First-principles data

Formula  System  Method  Remark  Solute segregation energy to the lowest-energy site from a substitutional site in bulk Cu (negative if bound) [eV]
Zn at the Σ11 (332)[1-10] symmetric tilt grain boundary of fcc Cu  A = 1.20 nm² per solute  DFT (PBEsol)  the same calculation in r2SCAN missed its lab check  -0.14